Sc₂MoO₆ (P4₂/mnm) / r2SCAN+rVV10 / electron effective mass m* 2.80 mₑ